Computed values

otherwise clean pseudomorphic Si₀.₅Ge₀.₅(001)-2×1 on Si (−2.0% in-plane strain), reaction SiH2CH3* → SiH2* + CH3* (decomposition of an adsorbed fragment; the group's CH3 moves to a surface Si atom that is two bonds from its site, and its Si atom bonds to a surface Ge atom that is two bonds from its site) at the two atoms of one dimer (Si-SiH2CH3 and Si-H), 2.36 nm² cell
functional: rev-vdW-DF2//r²SCAN+rVV10
remark: not checked against measurements; one random arrangement of the alloy; the reference surface relaxed to a lower form
reaction energy to the product at the most stable site found: -0.19 eV